{"formula": "rhombohedral GeCr₂SiTe₆", "sg": "R3", "case": "two-dimensional (2D) nanosheet, 2 layers", "xc": "PBE+D3(BJ)", "ionisation energy [eV]": 4.9}
{"formula": "SiO2", "sg": "I-4", "case": "(110) surface, 12.5 Å film", "xc": "DFT-PBE", "ionisation energy [eV]": 8.1, "experiment": "SiO2 (amorphous): ionisation energy 9.4 eV"}